Formula & Symmetry & Method & c$_{44}$ [GPa] & Poisson's ratio (Hill) & Speed of sound (longitudinal, polycrystalline) [km/s] & Transverse elastic wave velocity in the polycrystal [km/s] & θ$_{D}$^el [K] \\
\hline
Hf$_{2}$N$_{2}$Te & P-3m1 & SevenNet-0 (machine-learned potential) & 56.25 & 0.345 & 4.530 & 2.202 & 290.1 \\